Compound  Functional  Remark  Total dielectric constant (electronic + ionic)
Si20.5La13.6Al1.8O64.1 glass  r²SCAN  a learned potential made the glass  11.8
Si23.3Al8.7Ti2.8O65.2 glass  r²SCAN  a learned potential made the glass  4.82
amorphous Hf57Al26Zr17 oxide  r²SCAN  a learned potential made the glass  18.5
Al18.3Hf10Sc8.7Y4.6O40.9N17.5 glass  r²SCAN  a learned potential made the glass  15.2
tin-arsenic-tellurium-selenium glass (14 at.% Sn, 5 at.% As, 9 at.% Te and 72 at.% Se)  r²SCAN  a learned potential made the glass  11.7
Si17.7Y12.9P4.2O65.2 glass  r²SCAN  a learned potential made the glass  8.28
HZO glass (Zr:Hf = 67:33)  r²SCAN  a learned potential made the glass  23.4
Ti28Ta2.6Hf2.3O67.1 glass  r²SCAN  a learned potential made the glass  28.9
amorphous Zr63Al37 oxide  r²SCAN  a learned potential made the glass  18.3
In16.2Sn12Al9.4O62.4 glass  r²SCAN  a learned potential made the glass  14.8
amorphous Zn49In35Ga16 oxide  r²SCAN  a learned potential made the glass  14.2
amorphous H45Si40B15 at 1.785 g/cm³  r²SCAN  a learned potential made the glass  10.3